The (11-20) face of CuInSe2 (copper indium selenide) (space group R3m) (6.1 Å film) was studied in PBEsol, where its surface energy equals 0.38 J/m². Within PBEsol, the (110) face of intermetallic MnRh (space group Pm-3m) (10.6 Å film) is found to have a surface energy of 2.26 J/m². The (001) surface of Pb3SSe2 (space group Immm) (19.6 Å film) was studied in PBE, where its surface energy equals 0.35 J/m². The (0001) face of t-tellurium (15.9 Å film) was studied in r²SCAN (remark: doubtful: it includes the strain energy of another functional's geometry), where its surface energy equals 0.45 J/m².